Calculated properties

compound & symmetry & method & hyperbolic spectral bandwidth Δ(ħω) [eV] & mean ε2 over 800–2500 nm (interband only, no Drude term) \\
\hline
Sr2CaPt4In3 & P-4m2 & r2SCAN & 0.00 & 35 \\
AuTi5N4 & R-3m & r2SCAN & 0.00 & 54 \\
tetragonal CoZn intermetallic & P4/nmm, No. 129 & r2SCAN & 0.00 & 26 \\
orthorhombic Sr$_2$RhZn intermetallic & Amm2, No. 38 & r2SCAN & 0.00 & 24 \\